DFT results

HSE06 hybrid DFT predicts that orthorhombic AgCu$_{2}$Ir$_{8}$Pt (space group Imm2) has a density of states within about 0.4 eV of the Fermi energy of 0.803 states/eV per atom and an enthalpy of mixing ΔH$_{mix}$ from the Amm2 end members Ir$_{4}$AgCu and Ir$_{4}$PtCu of 2.050 meV/atom. r2SCAN+D3(BJ) predicts that an ultrathin sheet of trigonal magnesium iodide (MgI$_{2}$) (space group P3m1) (number of layers: 1) has an energy of cleavage of 0.19 J m⁻².